With HSE06-D3(BJ)//r2SCAN+rVV10, we obtain for the reaction O-Ta(NMe2)4* + H2S → O-Ta(NMe2)3(SH)* + HNMe2 (co-reactant's ligand exchange; following O-H* + Ta(NMe2)5 → O-Ta(NMe2)4* + HNMe2; the grafted Ta is bonded to one O of the surface) on low-cristobalite SiO₂(101) carrying 4.9 single (Q³) SiOH groups per 100 Å² (lateral cell size 1.63 nm²) (remark: not checked against measurements) a pre-reaction adsorption energy (negative = energetically favorable) of -0.47 eV, a reaction energy from separated reactants to separated products of -0.60 eV, a reaction energy ΔE at the best site sampled, with reactants and products at infinite separation of -0.62 eV, a ΔE_rxn from separated reactants to products still adsorbed on the surface of -1.31 eV and an energy required to desorb the gaseous product of 0.71 eV. With RPBE//r2SCAN+rVV10, we obtain for the reaction SiH3CH3(g) → SiH3* + CH3* (dissociative adsorption) at two top atoms that face each other across a trough (bare Si and bare Si) on otherwise H-covered Si(110) (1.25 nm² cell) (remark: not checked against measurements) a ΔE_ads before reaction (negative if bound) of 0.12 eV and a reaction energy relative to the separated reactants of -1.51 eV. With ωB97M-V//r2SCAN+rVV10, we obtain for the ligand transfer F* + BBr3 → Br* + BFBr2, which hands Br to a top Al atom (originally bonded to 2 O and 2 F) on fluorinated α-Al₂O₃(0001) with 10.2 F/nm² (A = 1.37 nm² per surface cell) (remark: not checked against measurements; the starting site has a lower form) an adsorption energy of the reactant in the initial state, negative when bound of -0.61 eV, a reaction energy from the separated reactants to the separated products of -0.55 eV, a reaction energy to the adsorbed products, referenced to the separated reactants, excluding desorption of -1.04 eV and an energy change on desorption of the gaseous product of 0.49 eV. With r2SCAN+rVV10, we obtain for the etch step (*Ge)3Ge(NH2) + H2O(g) → (*Ge)2Ge(NH2)(OH) + *GeH (H2O breaking the Ge-Ge back bond) on Ge(111), with one H on each top Ge atom (1.25 nm² cell) (remark: not checked against measurements) an energy of adsorption before reaction (negative = favourable) of -0.34 eV and a reaction energy from separated reactants to product of 0.74 eV.